Q: What does DFT-PBE give for the Hf1 Se4 Zr1 (11-20) surface in R-3m, #166 (7.4 Å thick film) (remark: doubtful: it includes the strain energy of another functional's geometry)?
A: The γ_surf is 0.24 J/m2.

Q: What does DFT-PBE give for the Ti1 W2 (110) surface in C2/m, #12 (7.8 Å thick film)?
A: The WF is 3.87 eV.